First-principles data

compound & space group & theory & result \\
\hline
orthorhombic Ca$_4$SbNTe & Cmcm, orthorhombic & r2SCAN+rVV10 & average Bader volume per Ca atom 14.3 Å³; average Bader volume per Sb atom 53.8 Å³; average Bader volume per N atom 19.0 Å³; average Bader volume per Te atom 50.0 Å³ \\
monoclinic Sn$_4$SiAs$_6$ & Cc, monoclinic & r2SCAN+rVV10 & average Bader volume per Sn atom 25.1 Å³; average Bader volume per Si atom 12.1 Å³; average Bader volume per As atom 29.7 Å³ \\
cubic Ba$_4$Cu$_6$F$_{19}$ & I23, cubic & r2SCAN+U & average Bader volume per Ba atom 23.4 Å³; average Bader volume per Cu atom 9.2 Å³; average Bader volume per F atom 13.8 Å³ \\
monoclinic TiV$_2$C$_3$ & C2/m, monoclinic & DFT (r2SCAN) & average Bader volume per Ti atom 7.5 Å³; average Bader volume per V atom 7.5 Å³; average Bader volume per C atom 11.0 Å³ \\
Ca2FeIr2 & Immm & DFT (r2SCAN) & average Bader volume per Ca atom 13.6 Å³; average Bader volume per Fe atom 17.6 Å³; average Bader volume per Ir atom 28.0 Å³ \\
monoclinic Cu$_2$O(AsO$_4$) & Pc, monoclinic & DFT (r2SCAN) & average Bader volume per Cu atom 9.2 Å³; average Bader volume per As atom 7.7 Å³; average Bader volume per O atom 13.7 Å³ \\
triclinic Y$_4$Ni$_3$MnO$_{12}$ & P-1, triclinic & r2SCAN+U & average Bader volume per Y atom 11.8 Å³; average Bader volume per Ni atom 7.7 Å³; average Bader volume per Mn atom 6.5 Å³; average Bader volume per O atom 11.5 Å³ \\
tetragonal Cs$_2$RbH$_3$ & I4/mmm, tetragonal & r2SCAN+rVV10 & average Bader volume per Cs atom 41.6 Å³; average Bader volume per Rb atom 33.0 Å³; average Bader volume per H atom 20.3 Å³ \\
tetragonal BiFeO$_4$ & I4$_1$md, tetragonal & r2SCAN+U & average Bader volume per Bi atom 12.6 Å³; average Bader volume per Fe atom 7.8 Å³; average Bader volume per O atom 13.1 Å³ \\
orthorhombic La$_3$Rh$_2$Ag$_2$Si$_4$ & Immm, orthorhombic & DFT (r2SCAN) & average Bader volume per La atom 21.8 Å³; average Bader volume per Rh atom 19.6 Å³; average Bader volume per Ag atom 23.3 Å³; average Bader volume per Si atom 18.9 Å³ \\
orthorhombic La$_5$Ag$_2$Si$_2$ & Cmce, orthorhombic & DFT (r2SCAN) & average Bader volume per La atom 25.9 Å³; average Bader volume per Ag atom 35.3 Å³; average Bader volume per Si atom 29.6 Å³ \\
orthorhombic KTa$_3$O$_6$(TeO$_3$)$_2$ & Pbcm, orthorhombic & DFT (r2SCAN) & average Bader volume per K atom 20.1 Å³; average Bader volume per Ta atom 9.1 Å³; average Bader volume per Te atom 17.8 Å³; average Bader volume per O atom 14.7 Å³ \\
rhombohedral Ba$_3$LaNb$_3$O$_{12}$ & R3m, rhombohedral & DFT (r2SCAN) & average Bader volume per Ba atom 20.8 Å³; average Bader volume per La atom 19.6 Å³; average Bader volume per Nb atom 9.0 Å³; average Bader volume per O atom 12.9 Å³ \\
orthorhombic Ca$_{11}$Pd$_4$Ag$_9$ & Cmmm, orthorhombic & DFT (r2SCAN) & average Bader volume per Ca atom 14.8 Å³; average Bader volume per Pd atom 27.7 Å³; average Bader volume per Ag atom 33.1 Å³ \\
SrZn3Sn2 & C2/m & DFT (r2SCAN) & average Bader volume per Sr atom 20.5 Å³; average Bader volume per Zn atom 19.6 Å³; average Bader volume per Sn atom 31.3 Å³ \\
La3Rh6Ge5 & Pmmn & DFT (r2SCAN) & average Bader volume per La atom 21.0 Å³; average Bader volume per Rh atom 19.4 Å³; average Bader volume per Ge atom 17.4 Å³ \\
orthorhombic BaRh$_3$BAs & Cmcm, orthorhombic & DFT (r2SCAN) & average Bader volume per Ba atom 23.3 Å³; average Bader volume per Rh atom 19.2 Å³; average Bader volume per B atom 7.7 Å³; average Bader volume per As atom 18.4 Å³ \\
hexagonal Mg$_{14}$NbZn & P-6m2, hexagonal & DFT (r2SCAN) & average Bader volume per Mg atom 15.4 Å³; average Bader volume per Nb atom 81.2 Å³; average Bader volume per Zn atom 41.4 Å³ \\
MgPd3Sn & C2/c & DFT (r2SCAN) & average Bader volume per Mg atom 5.5 Å³; average Bader volume per Pd atom 19.5 Å³; average Bader volume per Sn atom 17.4 Å³ \\
hexagonal LaAgHg & P-6m2, hexagonal & DFT (r2SCAN) & average Bader volume per La atom 23.4 Å³; average Bader volume per Ag atom 24.5 Å³; average Bader volume per Hg atom 28.1 Å³ \\
orthorhombic CaRu$_2$GeC & Cmcm, orthorhombic & DFT (r2SCAN) & average Bader volume per Ca atom 12.5 Å³; average Bader volume per Ru atom 18.1 Å³; average Bader volume per Ge atom 16.6 Å³; average Bader volume per C atom 13.4 Å³ \\
tetragonal CaMg$_2$Zn & P4/nmm, tetragonal & DFT (r2SCAN) & average Bader volume per Ca atom 16.1 Å³; average Bader volume per Mg atom 18.9 Å³; average Bader volume per Zn atom 43.7 Å³ \\
hexagonal Er$_{12}$Re$_5$C$_{15}$ & P-62m, hexagonal & DFT (r2SCAN) & average Bader volume per Er atom 14.8 Å³; average Bader volume per Re atom 20.7 Å³; average Bader volume per C atom 14.0 Å³ \\
monoclinic K$_2$CuFe(CN)$_6$ & C2/m, monoclinic & DFT (r2SCAN) & average Bader volume per K atom 22.9 Å³; average Bader volume per Cu atom 9.4 Å³; average Bader volume per Fe atom 7.8 Å³; average Bader volume per C atom 10.8 Å³; average Bader volume per N atom 20.0 Å³ \\